{"compound": "clean GaN(10-10)", "system": "neutral C atom on N's site, 1.32 nm² cell", "method": "r2SCAN+rVV10", "average C–host bond length in the topmost atomic layer [Å]": 1.92, "⟨d(C–host)⟩ for C in atomic layer 2 [Å]": 1.95, "mean distance from C in the third atomic layer to its bonded host neighbours [Å]": 1.99, "mean length of the C atom's bonds to the host (in the fourth atomic layer) [Å]": 1.97, "average bond length between a C atom in the sixth atomic layer and its host neighbors [Å]": 1.97}